Calculated properties

* Cu4Zn3 [No. 71]: HSE06 computed bandgap 0.00 eV
* AgMnInTe3 [No. 8], spiral magnetic structure, 120° turn angle: PBEsol computed bandgap 0.57 eV
* WTiSi2C4 [No. 156], P3m1-type order, 10% pairs of dissimilar atoms: PBEsol computed bandgap 0.00 eV
* Pd7Cu2 [C2/m]: BEEF-vdW computed bandgap 0.00 eV
* Hf4NbWN6 [No. 38]: r2SCAN computed bandgap 0.00 eV
* A15 Ti3Ir, uniaxial strain ε = -1% along [001]: HSE06 computed bandgap 0.00 eV [measured: unstrained Ti3Ir (A15, Pm-3n): band gap = 0 eV (a metal, no gap)]
* ordered Ag2GeS2Te0.5Se0.5 [No. 8], +2% equibiaxial strain in (001), other strain components zero: GW (G0W0@r²SCAN) computed bandgap 1.25 eV
* Sc3Pd2Cu [P-3m1], on the lattice of Sc3Au2Cu: r2SCAN computed bandgap 0.00 eV
* Ni2SnSb [No. 187]: LDA computed bandgap 0.00 eV
* CsOsBr6 [R-3m], at 4 GPa: N12-SX computed bandgap 0.69 eV
* ordered Cs0.5K0.5HBr2 [No. 97]: TPSSh computed bandgap 5.46 eV
* AuSn2Bi [No. 166]: BLYP computed bandgap 0.00 eV
* ordered Cd0.6Zn0.4Se0.4Te0.6 [No. 160], sheared by +6.75% between the [1-100] and [0001] axes: HSE06 computed bandgap 1.18 eV
* TiRhCoGe [No. 160], biaxially strained by -0.8% in the (0001) plane: PBEsol computed bandgap 0.25 eV
* Y2NiAl4Ge2 [I4/mmm], -3.6% biaxial strain in the (110) plane: MS-B86bl computed bandgap 0.00 eV
* Mn3HgS4 [Pmm2]: r2SCAN (remark: not the ground state) computed bandgap 0.57 eV